Simulation summary

| Compound | Symmetry | Case | Method | Remark | ¹⁸³W isotropic hyperfine coupling constant [MHz] |
|---|---|---|---|---|---|
| monoclinic hafnium oxide | - | W–O defect pair (W_Hf–O_i), charge -1, spin 1/2, about C1 symmetry, nucleus: W with 8 O at 1.96 to 2.33 Å, part of the defect and with the most spin | PBEsol on HSE06 geometries | transition-metal guests' couplings missed their lab check; much of the isotropic part may be the PAW potential's error; the PAW potential made test molecules' isotropic parts too large; the orbital term is left out, and may be large; the isotropic part lacks core polarization | -102 |
| InGaZnO4 | P2/m | W on Ga's site, Ga and Zn ordered in rows, charge +2, spin 1/2, about Cs symmetry, nucleus: W with 5 O at 1.84 to 2.11 Å, part of the defect and with the most spin | PBEsol on HSE06 geometries | transition-metal guests' couplings missed their lab check; sensitive to the k-mesh; much of the isotropic part may be the PAW potential's error; the PAW potential made test molecules' isotropic parts too large; the orbital term is left out, and may be large; the isotropic part lacks core polarization | -41.6 |